Compound & Space group & System & Method & Remark & Result \\
\hline
CdMg$_{2}$ZnSeTe$_{3}$ & Amm2 & - & vdW-DF3-opt1 & - & hole conductivity effective mass (directional harmonic mean) 0.288 m0 \\
Ag$_{2}$CdSnSTe$_{3}$ & Cm & - & r2SCAN+rVV10 & doubtful: the gap is so narrow that the bands may be inverted & hole conductivity effective mass (directional harmonic mean) 0.296 m0 \\
Na$_{2}$Be$_{2}$SbAs & P-3m1 & superlattice, 2/2 stacking & r2SCAN & - & hole conductivity effective mass (directional harmonic mean) 0.307 m0 \\
Ca$_{2}$Mg$_{2}$PAsI$_{2}$ & P2/m & - & PBEsol & - & hole conductivity effective mass (directional harmonic mean) 0.354 m0; shear modulus (VRH average) 23.77 GPa; VRH Young's modulus 58.78 GPa; ω$_{max}$(Γ) of the simulation cell 321.2 cm-1; Poisson's ratio from the Hill-averaged bulk and shear moduli 0.237; longitudinal acoustic velocity (polycrystalline average) 4.288 km/s \\
In$_{2}$Ga$_{2}$STe$_{3}$ & P3m1 & - & TASK & - & hole conductivity effective mass (directional harmonic mean) 0.345 m0 \\
CaB$_{2}$Te$_{4}$ & Cccm & - & r2SCAN & doubtful: the gap is so narrow that the bands may be inverted & hole conductivity effective mass (directional harmonic mean) 0.429 m0 \\
Na3H2F & P-3m1 & - & r2SCAN & doubtful & hole conductivity effective mass (directional harmonic mean) 2.351 m0 \\
ZnInAlS$_{4}$ & I-4 & - & PBEsol & doubtful & hole conductivity effective mass (directional harmonic mean) 0.482 m0 \\
SrZnAsI & R-3m & - & mTASK & - & hole conductivity effective mass (directional harmonic mean) 0.359 m0 \\
NbRhPb & F-43m & - & HSE06 & doubtful & hole conductivity effective mass (directional harmonic mean) 0.613 m0 \\
ZnAsP & I2$_{1}$2$_{1}$2$_{1}$ & - & AM05 & - & hole conductivity effective mass (directional harmonic mean) 0.217 m0 \\
MgAu$_{2}$SnSSe$_{3}$ & Cm & - & r2SCAN+SOC & doubtful: the gap is so narrow that the bands may be inverted & hole conductivity effective mass (directional harmonic mean) 0.151 m0 \\